DFT results

When gaseous SbH2(NEtMe) (name: (ethylmethylamido)dihydridoantimony) is calculated with ωB97X-D3(BJ), the zero-point energy correction is 3.405 eV.
When gaseous AlH2(iPr)⁺ (doublet, cation of: dihydrido(isopropyl)aluminium) is calculated with ωB97X-D3(BJ), the zero-point energy correction is 2.844 eV.